- orthorhombic Ti₄Zr₅HfSi₆ in Amm2, (001) biaxial strain, ε = +1%: PBE longest Si–neighbour distance in the first coordination sphere 3.137 angstrom, perpendicular strain ε⊥ along the (001) normal -0.537 %
- orthorhombic Ni₄TbSi in Cmmm, (001) biaxial strain, ε = +1%: PBE longest Si–neighbour distance in the first coordination sphere 2.430 angstrom, perpendicular strain ε⊥ along the (001) normal -0.712 %